Q: What does r2SCAN give for the (20-1) surface plane of Ba3La2GeS4 [Cm]?
A: The surface energy is 0.49 J/m².

Q: What does r2SCAN give for the (0001) surface plane of delta-tungsten mononitride [P-6m2]?
A: The adsorption energy of whole H2O in r2SCAN is -0.57 eV.